Computed values

* Na2PdBr4 [C2/m, no. 12]: HSE06 computed minimum direct band gap 2.45 eV
* CaBe2N2 [I4/mcm, no. 140]: r2SCAN computed minimum direct band gap 3.02 eV
* ZnTiF6 [Fm-3m]: HSE06 computed minimum direct band gap 6.68 eV
* lakargiite (calcium zirconium trioxide): HSE06 computed minimum direct band gap 5.64 eV